First-principles data

ScBi2FeO6 (space group R3), +2% biaxial strain in the (0001) plane; GGA-PBE (remark: doubtful); hole mass (harmonic mean over directions): 3.488 m_e
GaAlSb2 (space group P3m1), -0.75% uniaxial strain along [11-20]; PBE+D3; hole mass (harmonic mean over directions): 0.104 m_e
AlGa$_{5}$As$_{6}$ (space group P3m1); GLLB-SC; hole mass (harmonic mean over directions): 0.096 m_e
Sr3V2O8 (space group R-3m), +2.4% uniaxial strain along [0001], other dimensions held; vdW-DF; hole mass (harmonic mean over directions): 2.259 m_e; energy relative to the unstrained cell: 4.407 meV/atom; uniaxial stress, positive in tension: 3.775 GPa
ZnMg$_{3}$Se$_{4}$ (space group C2/m); GGA-PBEsol (remark: doubtful); hole mass (harmonic mean over directions): 0.552 m_e
NbLi$_{2}$AsO$_{6}$ (space group R3); PW91 (remark: doubtful); hole mass (harmonic mean over directions): 2.692 m_e
ZnHgS$_{2}$ (space group Cm), [010] axis strained uniaxially by -1.5%; r²SCAN; hole mass (harmonic mean over directions): 0.320 m_e; energy relative to the unstrained cell: 0.972 meV/atom; uniaxial stress, positive in tension: -0.910 GPa
Si2N2O (space group Cmc21), +1% uniaxial strain along [100]; BLYP+D3; hole mass (harmonic mean over directions): 1.984 m_e
gamma-lithium aluminium oxide, ε$_{biax}$ = +0.8% in the (001) plane; r²SCAN; hole mass (harmonic mean over directions): 2.595 m_e
PtCs$_{2}$C$_{2}$ (space group P$\bar{3}$m1), ε$_{biax}$ = -0.75% in the (10$\bar{1}$0) plane; r²SCAN (remark: doubtful); hole mass (harmonic mean over directions): 0.351 m_e
ScLiTe$_{2}$ (space group R$\bar{3}$m); PW91; hole mass (harmonic mean over directions): 0.272 m_e
Cd$_{2}$TeSe (space group P$\bar{4}$m2), ε$_{biax}$ = -3.6% in the (110) plane; r²SCAN; hole mass (harmonic mean over directions): 0.208 m_e; energy relative to the unstrained cell: 11.51 meV/atom; mean in-plane stress, positive in tension: -1.649 GPa
Cd3MnTe4 (space group Pmm2), +4.5% biaxial strain in the (001) plane; LDA; hole mass (harmonic mean over directions): 0.212 m_e; largest spin moment on one atom: 4.363 μB
Zn$_{2}$STe (space group P$\bar{4}$m2); GLLB-SC; hole mass (harmonic mean over directions): 0.269 m_e
caustic soda (space group Pbcm), +1.5% biaxial strain in (010), no Poisson relaxation; GGA-PBE (remark: doubtful); hole mass (harmonic mean over directions): 1.401 m_e
karrooite (magnesium dititanate) (space group Cmcm), ε$_{biax}$ = -2% in the (100) plane; GGA-PBE (remark: doubtful); hole mass (harmonic mean over directions): 1.011 m_e